Calculated properties

Calculations on Mg on Hf's site next to Si on Hf's site in HfO2 (Pca21) (charge -1, spin 1/2, about C1 symmetry, nucleus: O with 1 Mg at 2.03 Å and 2 Hf at 2.04 to 2.11 Å, 2.98 Å from the atom with the most spin) with hybrid DFT (HSE06) (remark: this charge is never the stable one; the electron may be partly the host's own) yield a principal ¹⁷O hyperfine value (smallest in size) of -1.30 MHz, a principal ¹⁷O hyperfine value (middle in size) of -1.36 MHz, a principal ¹⁷O hyperfine value (largest in size) of -11.3 MHz and a core-polarization part of the isotropic ¹⁷O hyperfine coupling of 2.59 MHz. With hybrid DFT (HSE06), we obtain for the calcium–fluorine complex (Ca_Y–F_O) in C-type yttria (charge +1, spin 1/2, on the Y site with 6 O at a mean 2.28 Å, about C1 symmetry, nucleus: O with 4 Y at 2.26 to 2.34 Å, 2.86 Å from the atom with the most spin) a principal ¹⁷O hyperfine value (smallest in size) of 2.86 MHz, a principal ¹⁷O hyperfine value (middle in size) of 2.93 MHz, a principal ¹⁷O hyperfine value (largest in size) of -26.3 MHz and a core-polarization part of the isotropic ¹⁷O hyperfine coupling of 8.23 MHz. With hybrid DFT (HSE06), we obtain for the germanium–hafnium complex (Ge_Si–Hf_Si) in α-quartz silicon dioxide (P3221, no. 154) (charge -1, spin 1/2, about C1 symmetry, nucleus: O with 1 Ge at 1.79 Å and 1 Hf at 1.92 Å, 1.79 Å from the atom with the most spin) (remark: a lower, rearranged state exists) a principal ¹⁷O hyperfine value (smallest in size) of -6.76 MHz, a principal ¹⁷O hyperfine value (middle in size) of -6.91 MHz, a principal ¹⁷O hyperfine value (largest in size) of -20.6 MHz and a core-polarization part of the isotropic ¹⁷O hyperfine coupling of 3.06 MHz. With hybrid DFT (HSE06), we obtain for the germanium–hafnium complex (Ge_Zr–Hf_Zr) in monoclinic zirconium dioxide (charge -1, spin 1/2, about C1 symmetry, nucleus: O with 1 Ge at 1.84 Å, 1 Zr at 2.07 Å and 1 Hf at 2.15 Å, 1.84 Å from the atom with the most spin) (remark: this charge is never the stable one) a principal ¹⁷O hyperfine value (smallest in size) of -35.8 MHz, a principal ¹⁷O hyperfine value (middle in size) of -35.9 MHz, a principal ¹⁷O hyperfine value (largest in size) of -75.7 MHz and a core-polarization part of the isotropic ¹⁷O hyperfine coupling of 10.3 MHz.